First-principles data

When WCl5 adsorbed on a full inhibitor layer of aniline (bound by aniline → C6H6N* + ½ H2; 2.7 per nm²), less one molecule per cell, on clean tungsten (110) surface (1.48 nm² periodic slab model) is calculated with rev-vdW-DF2//r²SCAN+rVV10 (remark: not checked against measurements), the ΔE_ads for the molecularly adsorbed state (negative = stable) is -4.63 eV.